* CsAlS2 (space group C2/c): GW (G0W0 from HSE06) calculated Eg (direct) 5.614 eV
* V4Cr (space group R-3m), +1.5% [11-20]/[0001] shear strain: MACE-MPA-0 (machine-learned potential) E_strained − E_unstrained 0.727 meV per atom, shearing stress 1.199 GPa
* LiSr2AgAs2 (space group P-6m2): BEEF-vdW modulus of rigidity (Hill average) 29.83 GPa, Young's modulus (Voigt–Reuss–Hill average) 72.20 GPa, elastic modulus C11 97.50 GPa, elastic modulus C12 30.36 GPa, elastic modulus C13 18.27 GPa
* MgAl2O4 spinel (space group Fd-3m), -3% biaxial strain in the (110) plane, other dimensions held: DFT (r2SCAN) E_strained − E_unstrained 28.67 meV per atom, direction-averaged in-plane stress σip (positive for tension) -16.74 GPa
* Ti3AlCo4 (space group Im-3m): PET-OMat-S (machine-learned potential) B0 162 GPa
* PbSe (space group P63/mmc): DFT-LDA calculated band gap Eg 0.00 eV; vs experiment: PbSe (cubic, Fm-3m): band gap 0.27 eV (300 K)
* Pt7Pd (space group Fm-3m): hybrid DFT (HSE06) (remark: without LO-TO splitting) top zone-centre optical mode 215 cm-1
* TaSi3C4 (space group R3m): DFT (r2SCAN) formation energy per atom -0.15 eV atom⁻¹
* Mg2Sn2P3As (space group C2): hybrid DFT (HSE06) lowest zone-centre optic mode frequency (negative when imaginary) 84.29 cm-1
* AgCu2Sn2 (space group P-6m2): rVV10 formation energy per atom 0.22 eV atom⁻¹
* La4Sc (space group R-3m), 2 GPa: HISS D(E) averaged from about 0.2 eV below to about 0.2 eV above EF 1.028 states/eV per atom
* In2AlGa3N6 (space group P1): PBE0 calculated Eg (direct) 2.952 eV